First-principles data

Q: What does r2SCAN meta-GGA give for Rh diffusing by the vacancy mechanism in NiAl intermetallic (Pm-3m) (substituting for Al, as a complex with a vacant Al site) (remark: not checked against measurements; a lower, disordered structure isn't counted; an upper bound; activation energies built on it missed their lab check)?
A: The activation energy for migration in three dimensions is 2.33 eV and the highest saddle-point energy for solute jumps, relative to the most stable solute–vacancy pair is 1.10 eV.

Q: What does r2SCAN meta-GGA give for an O atom (bonded to 2 In, 1 Ga and 1 Zn; 2.77 Å from the defect) at an O vacancy holding one H (charge +1; as H on metal; the missing O was bonded to 1 In, 1 Ga and 2 Zn; nearest metals Ga at 1.8 Å, Zn at 2.0 Å, Zn at 2.4 Å, In at 2.6 Å and Zn at 3.5 Å) in amorphous InGaZnO_x (In/Ga/Zn molar ratio 2/1/3) (remark: not checked against measurements; a learned potential made the glass; without the cell's charged background, about 0.2 eV higher per unit of positive charge; with the core hole its sign may differ)?
A: The O 1s binding energy shift without final-state effects, relative to the O average in the defect-free film is 0.18 eV and the ΔE_B(O 1s, initial state) with respect to the same site in the defect-free cell is 0.03 eV.

Task: estimate the ωB97M-V//r2SCAN+rVV10 result for the reaction HfBr2* + F* + HBr(g) → HfBr3* + HF(g) at a top Hf atom (originally bonded to 6 F) on amorphous-state HfF4 (A = 1.39 nm² per surface cell) (remark: not checked against measurements; a state may be metastable; one site of one small amorphous model).
Answer: reaction energy for uptake of the ligand 0.44 eV

Q: What does r2SCAN meta-GGA give for an In atom (bonded to 4 O and 1 H; to 5 O without the defect; 2.00 Å from the defect) at an O vacancy holding two H (charge +2; as one H on metal and a hydroxyl; the missing O was bonded to 4 In; nearest metals In at 2.3 Å, In at 2.3 Å, In at 2.3 Å, In at 2.6 Å and Ga at 3.6 Å) in amorphous InGaZnO4 of low density (5.53 g/cm³) (remark: such values missed their lab check, which had only other elements; a learned potential made the glass)?
A: The ¹¹⁵In NMR quadrupolar coupling parameter C_Q is -211 MHz and the EFG tensor asymmetry is 0.69.

Q: What does ωB97M-V/C-PCM//B3LYP-D4 give for the aq. reaction producing H2 + GeH3(OH) from H2O + GeH4 (un-ionized molecules at 1 M in pure water, without explicit solvation) (remark: checked against only a few measurements)?
A: The reaction free energy at 25 °C is -0.6 kJ mol⁻¹.

Q: What does r2SCAN meta-GGA give for a Ga atom (bonded to 5 O at 1.86 to 1.98 Å) in amorphous InGaZnO_x (In/Ga/Zn molar ratio 1/4/1) (defect-free quenched configuration #1) (remark: such values missed their lab check; a learned potential made the glass)?
A: The ⁷¹Ga C_Q is -19.1 MHz and the EFG tensor asymmetry is 0.86.

Task: estimate the r2SCAN ΔSCF result for a Zn atom (neighbours O at 1.95, 2.03 and 2.05 Å; H at 1.65 Å; nearest metal Zn at 2.97 Å; 1.65 Å from the defect) at an O vacancy holding one H (charge +1; as H on metal; the missing O was bonded to 1 In, 1 Ga and 1 Zn; nearest metals Zn at 1.7 Å, In at 2.1 Å, Ga at 2.5 Å, Ga at 3.0 Å and Zn at 3.6 Å) in amorphous InGaZnO_x (In/Ga/Zn molar ratio 2/1/1) (remark: not checked against measurements; a learned potential made the glass; includes a lasting rearrangement of the glass; without the cell's charged background, about 0.2 eV higher per unit of positive charge).
Answer: E_B(Zn 2p) − ⟨E_B(Zn 2p, defect-free film)⟩ 0.32 eV

Q: What does ωB97M-V//ωB97X-D3(BJ) give for gaseous Ir(NH2) (name: amidoiridium)?
A: The energy change on structural relaxation of the anion after vertical electron attachment is -0.12 eV.

Q: What does PBEsol on rescaled r2SCAN geometries give for a free-standing 0.41 nm thick (100) film of Au (Fm-3m) (2-atomic-layer film with current flowing along [011] at 300 K) (remark: not checked against measurements)?
A: The width-normalized ballistic conductance at ΔE_F = -0.2 eV is 5.14 G₀/nm, the width-normalized ballistic conductance at ΔE_F = -0.1 eV is 5.26 G₀/nm, the width-normalized ballistic conductance at ΔE_F = +0.1 eV is 5.46 G₀/nm and the width-normalized ballistic conductance at ΔE_F = +0.2 eV is 5.57 G₀/nm.

Task: estimate the r2SCAN meta-GGA result for a free-standing 0.67 nm thick (110) film of W (Im-3m) (3 atomic layers, with 7 N atoms/nm² adsorbed in an ordered layer on the top face, 300 K, current along [1-1-1]) (remark: not checked against measurements).
Answer: width-normalized ballistic conductance at ΔE_F = -0.2 eV 7.85 G₀/nm, width-normalized ballistic conductance at ΔE_F = -0.1 eV 8.19 G₀/nm, width-normalized ballistic conductance at ΔE_F = +0.1 eV 7.02 G₀/nm and width-normalized ballistic conductance at ΔE_F = +0.2 eV 6.10 G₀/nm

Q: What does r2SCAN+rVV10 give for monoclinic (P21/c) Hf0.5Zr0.5O2 with Y on 6.25% and Ga on 6.25% of cation sites and compensating vacancies on 3.12% of O sites (zero stress, one Hf14Zr14Y2Ga2O62 special quasirandom structure (SQS)) (remark: not checked against measurements)?
A: The arithmetic mean of the Voigt and Reuss bulk moduli is 182 GPa and the shear modulus (Voigt–Reuss–Hill average) is 82 GPa.

Q: What does ωB97M-V//ωB97X-D3(BJ) give for the gas-phase ion-pair formation e⁻ + GeF4(NCMe) → GeF4⁻ + MeCN⁺ + e⁻ (NCMe: acetonitrile) (remark: not checked against measurements)?
A: The minimum energy thermochemically required for the reaction at 0 K is 10.69 eV.

Q: What does optB88-vdW//r2SCAN+rVV10 give for the reaction Si-H* + Mo(NMe2)4 → Si-NMe2* + MoH(NMe2)3 (Mo(NMe2)4 = tetrakis(dimethylamido)molybdenum) on H-capped silicon (100)-(2×1) surface, one H on each atom of the dimers (slab cell with a surface area of 1.18 nm²) (remark: r2SCAN+rVV10 missed its lab check on barriers; from a constrained structure, not a true saddle)?
A: The E_TS − E(separated reactants) is 0.06 eV.

Q: What does r2SCAN with a full core hole give for a hydroxyl's O at interstitial H (charge +1) in amorphous In-Ga-Zn oxide (In:Ga:Zn = 3:1:1) (remark: such values missed their lab check; a learned potential made the glass; some sites include a lasting rearrangement of the glass)?
A: The centre of gravity of the oxygen K-edge X-ray absorption from 528 to 548 eV, with 1 eV broadening and the energy scale set by the measured ZnO peak, largest of 16 site values is 539.57 eV, the O K-edge NEXAFS centroid variability between sites (1 SD, n = 16) is 0.23 eV, the average defect-induced shift in the oxygen K-edge absorption onset over 16 sites, each referenced to the same atom without the defect is 1.91 eV, the defect-induced shift of the O K-edge XAS onset for the same atom (lowest of 16 sites) is 0.93 eV, the change in onset energy of an atom's O K-edge absorption on introducing the defect, highest of 16 sites is 2.43 eV and the standard deviation (1σ) of the O K-edge absorption onset shift over 16 sites is 0.39 eV.

Task: estimate the HSE06-D3(BJ)//r2SCAN+rVV10 result for the reaction [C2H3O2]* + Hf(MeCp)2Me(OMe) → Me* + [C2H3O2]Hf(MeCp)2(OMe) (Hf(MeCp)2Me(OMe) = methoxo(methyl)bis(methylcyclopentadienyl)hafnium) at a full inhibitor layer of acetic acid (bound by AcOH + NH2* → C2H3O2* + NH3; 4.3 per nm²), less one molecule per cell, on amorphous Si3N4, surface groups: 4.3 NH2/nm² + 4.3 NH/nm² (slab cell with a surface area of 1.16 nm²) (remark: not checked against measurements; its edge-sharing tetrahedra may be unusually reactive; one patch of a glass that a learned potential made; the slab has a lower form).
Answer: reaction energy with the products still adsorbed, referenced to the separated reactants -1.50 eV and overall energy change of reaction from isolated reactants to isolated products -0.59 eV

Q: What does B3LYP-D4/C-PCM give for the aqueous cleavage of the Al-N bond of [Al(OH)3-NH2]⁻ (a cluster model of AlN in an alkali) by F⁻ (3 extra explicit H2O, [etchant] = 1 M, incoming ligand coordinates to the metal first) (remark: this method missed its lab check; continuum solvation is poor at so high a charge; the metal has fewer neighbors than in many solids, so may react far more easily than its film; the metal may hold too few waters; ωB97M-V's barriers on metals are below measured ones)?
A: The free energy rise between the two structures that determine the ωB97M-V barrier (25 °C) is 47.1 kJ mol⁻¹.

Q: What does ωB97M-V/SMD//B3LYP-D4 with 12 explicit outer waters give for the aqueous-phase ligand substitution [Ni(H2O)6]²⁺ + C3H5O3⁻ → [Ni(C3H5O3)(H2O)4]⁺ + 2 H2O (ligand, in any protonation state: L-lactate) (remark: this method missed its lab check; the method's mean absolute error on like measurements is 1.8 log units)?
A: The base-10 logarithm of the binding constant K at 25 °C is 6.3 and the Δ_rG° at 25 °C is -35.8 kJ mol⁻¹.

Task: estimate the ωB97M-V//ωB97X-D3(BJ) result for gaseous Rh(O)H (name: hydridooxorhodium).
Answer: ground-state spin multiplicity (2S + 1) 3

Q: What does r2SCAN+rVV10 give for W_6 on low-temperature (α) cristobalite SiO2(101), 4.9 F·nm⁻² (minimum-energy configuration found, non-reacted with the surface) (remark: this method missed its lab check; rests on an intact structure that is metastable against reacting with the surface)?
A: The cluster binding energy per atom vs. separated adatoms on the surface (positive = bound) is 4.39 eV, the reaction energy for cluster(N) → cluster(N−1) + isolated adatom, all adsorbed is 5.66 eV, the energy per atom relative to the bulk metal is 3.70 eV, the per-atom atomisation energy of the adsorbed cluster into gas-phase atoms, leaving the clean slab is 4.65 eV and the energy cost of dividing into two surface-bound clusters with 3 and 3 atoms is 8.57 eV.

Task: estimate the r2SCAN meta-GGA result for a Ga atom (bonded to 4 O; 3.37 Å from the defect) at interstitial H (charge -1; as a hydroxyl; nearest metals Ga at 2.3 Å, Zn at 2.4 Å, Zn at 2.5 Å, Zn at 2.6 Å and Zn at 2.6 Å) in amorphous InGaZnO_x (In/Ga/Zn molar ratio 1/3/6) (remark: such values missed their lab check; a learned potential made the glass; metals trap two of the electrons, and in HSE06 such forms are almost never as stable as charge +1; includes a lasting rearrangement of the glass).
Answer: ⁷¹Ga C_Q -12.5 MHz and EFG tensor asymmetry 0.85

Q: What does PBE0-D3(BJ)//ωB97X-D3(BJ) give for the gas-phase dissociative electron attachment e⁻ + Ir(dmae)2 → Ir(dmae) + dmae⁻ (dmae: 2-dimethylaminoethoxo) (remark: not checked against measurements)?
A: The minimum energy thermochemically required for the reaction at 0 K is 4.03 eV.

Task: estimate the rev-vdW-DF2//r2SCAN+rVV10 result for the reaction Hf(CF3COO)3* + F* → Hf vacancy + HfF(CF3COO)3(g) at a top Hf atom (originally bonded to 6 F) on HfF4(100) surface (A = 1.52 nm² per surface cell) (remark: not checked against measurements).
Answer: desorption energy of the volatile etch product 3.99 eV

Task: estimate the r2SCAN+rVV10 on r2SCAN geometries result for one impact of a neutral 14.3 eV Xe atom on bare Pt(111) (incident at 45° from the normal, on a line that passes 1.37 Å from Pt at the top and 0.74 Å from Pt at the top, slab at 0 K, at the moment of the greatest force on the projectile) (remark: not checked against measurements; one trajectory, not a mean).
Answer: potential energy with respect to the substrate at rest and the projectile at infinite separation 4.78 eV

Task: estimate the HSE06 hybrid DFT result for interstitial Mo in monoclinic HfO2 (P21/c) (charge -1, spin 1/2, about C1 symmetry, nucleus: Hf with 7 O at 2.03 to 2.26 Å, 3.59 Å from the atom with the most spin) (remark: hardly checked against measurements for such a metal; the isotropic part lacks core polarization).
Answer: isotropic hyperfine coupling constant of ¹⁷⁷Hf 6.28 MHz and ¹⁷⁷Hf dipolar HFC A_dip (A∥ = A_iso + 2A_dip) 0.58 MHz